{"formula": "PdAu", "sg": "C2/m", "case": "Zn substituting for Au, 1 in 18", "xc": "MS-B86bl", "remark": "doubtful: it includes the strain energy of another functional's geometry", "ΔE_sub [eV]": -1.09}
{"formula": "ScNi", "case": "thin (110)-oriented layer, t ≈ 9 Å, outermost Ni atoms replaced with Pd", "xc": "HSE06 hybrid DFT", "electronic density of states near the Fermi level (within about 0.2 eV) [states/eV per atom]": 0.486}